tetragonal Mg3CuAg2 (space group P4/mmm, No. 123) by r2SCAN -> bare conduction-electron plasma energy Ep 8.34 eV, minimum unscreened plasma energy over polarizations 8.17 eV, lowest plasmon frequency 9.01 eV, plasmonic figure of merit −ε′/ε″ at 633 nm 0.62, total solar absorptance of an opaque surface 18 %, VLT (10 nm film) 20 %
monoclinic Ag2NiCr2S6 (space group C2/m, No. 12) by HSE06 -> calculated smallest direct band-gap energy Eg,dir 1.28 eV